Computed values

r²SCAN run on M-neodymium tantalate, (010) facet finished: surface energy = 0.8 J m-2
r²SCAN run on Ca3Pd6Bi5 (Pmmn), (101) facet finished: surface energy = 0.7 J m-2
r2SCAN+rVV10 run on Cd3ZnTe4 (P-43m), (210) facet finished: surface energy = 0.5 J m-2
r²SCAN run on Mn3Fe13 (Amm2), (110) surface finished: surface energy = 2.1 J m-2
r²SCAN run on La2Pt3Si (Pmm2), (110) facet finished: surface energy = 1.1 J m-2
r²SCAN run on LaSb3O9 (P21/m), (10-2) facet finished: surface energy = 1.0 J m-2
r²SCAN run on Hf3Zr9O4 (R32), (11-26) facet finished: surface energy = 1.8 J m-2
r²SCAN run on CaMg11Al (C2/m), (021) surface finished: surface energy = 0.7 J m-2
r²SCAN run on Sc2SbS (R-3m), (10-14) facet finished: surface energy = 0.5 J m-2
PBEsol run on Ti4Al (Imma), (100) surface finished: surface energy = 2.1 J m-2
r²SCAN run on LiGdS2 (R-3m), (0001) surface finished: surface energy = 0.4 J m-2
r2SCAN+rVV10 run on MgCdGe2As4 (I-4), (100) facet finished: surface energy = 0.9 J m-2
r²SCAN run on Tl8Ti8W7O34(SO6)F8 (C2), (11-2) facet (remark: perhaps lowered by a distortion) finished: surface energy = 0.5 J m-2
r²SCAN run on PrBi7Ti6O24 (P1), (1-14) facet finished: surface energy = 1.0 J m-2
r²SCAN run on Ti3MnB4 (Pmmm), (111) facet finished: surface energy = 2.9 J m-2
r²SCAN run on NaMo3S3 (P63/m), (11-20) facet finished: surface energy = 0.2 J m-2
r²SCAN run on FeCo6Ga5 (P-3m1), (01-12) facet finished: surface energy = 2.1 J m-2
r²SCAN run on Ca8Mg8ZrO4(AsO4)7F8 (C2), (110) facet (remark: may be polar) finished: surface energy = 1.0 J m-2
r²SCAN run on YTaRu2 (Fm-3m), (210) surface finished: surface energy = 2.1 J m-2
r²SCAN run on Sc5O7 (C2/m), (20-1) facet finished: surface energy = 1.2 J m-2
r2SCAN+rVV10 run on alpha-tetraarsenic tetrasulfide, (10-2) facet finished: surface energy = 0.2 J m-2
r2SCAN+U+rVV10 run on K3Mo2Cl9 (P63/m), (21-30) surface finished: surface energy = 0.2 J m-2
r²SCAN run on Li2Pt5Si3 (Cmc21), (112) facet finished: surface energy = 1.2 J m-2
r²SCAN run on Ti5NbC4 (C2/m), (11-2) facet finished: surface energy = 1.9 J m-2
r²SCAN run on HfPdGa (P-62m), (10-10) facet finished: surface energy = 1.9 J m-2
r²SCAN run on Y3Ni2Zn9 (Immm), (001) facet, NSP calculation finished: surface energy = 1.1 J m-2
r²SCAN run on HfNi2 (I4/mmm), (112) facet, NSP calculation (remark: perhaps lowered by a distortion) finished: surface energy = 2.0 J m-2
r2SCAN+rVV10 run on SrNi2As2 (I4/mmm), (102) surface, no spin finished: surface energy = 0.9 J m-2
r²SCAN run on CrNi3Sb4 (P-3m1), (01-13) facet finished: surface energy = 0.9 J m-2
r²SCAN run on Nb2B (I4/mcm), (112) surface finished: surface energy = 2.9 J m-2
r2SCAN+rVV10 run on CdBeS2 (Pna21), (100) facet finished: surface energy = 0.6 J m-2
r2SCAN+rVV10 run on Tb5HgSe4 (I4/m), (100) facet finished: surface energy = 1.1 J m-2